First-principles data

SrLaAsSe [R3m], Bi_Se defect, 1-in-7 replacement | r2SCAN (remark: doubtful) | total spin magnetic moment of the cell 1 Bohr magnetons
BaAu2P4 [Fddd], Sb_P defect, 1-in-16 replacement | vdW-DF2 | computed largest gap near EF 0.342 eV | computed gap between the highest occupied and lowest unoccupied levels 0.342 eV
TiPtO4 [I41md], N_O defect (next to 2 Pt and 1 Ti), 1-in-24 replacement | SevenNet-0 (machine-learned potential) | substitution energy 3.35 eV
PtS2 [R-3m], sheet, 3 layers | TASK | harmonic mean of the directional hole effective masses 0.880 mₑ
ZrSe2I2, 2D sheet | TASK | computed largest gap near EF 2.032 eV | computed gap between the highest occupied and lowest unoccupied levels 2.032 eV
CdZn4O5 [I-4m2], Ga_Zn defect (site 1 of 2), 1-in-20 replacement | r2SCAN+rVV10 | computed largest gap near EF 0.669 eV | computed gap between the highest occupied and lowest unoccupied levels 0.000 eV
PdNiIn3(10-10) surface [P-3m1], 3.8 Å thin film | HSE06 | E_vac − EF 4.14 eV
PtZn3 [Pm-3m] | PBEsol | DOS near EF (about ±0.4 eV) 0.293 states/eV per atom
Cd5S2Se3(1 0 0) surface [Imm2], 8.5 Å thin film | PBEsol | ionization potential (IP) 5.81 eV
SrRuRhP2 [I-4m2], (100) surface, 3.9 Å film | r2SCAN | E_vac − EF 4.46 eV
HgMgZn2Te4 [Pm] | PET-OMat-S (machine-learned potential) | V/N 32.5 Å³ per atom
Fe14CoSi [Cmmm], neutral V_Fe defect (site 3 of 6), 32-atom supercell, referenced to the pure elements | PET-OMat-S (machine-learned potential) | E_f 2.25 eV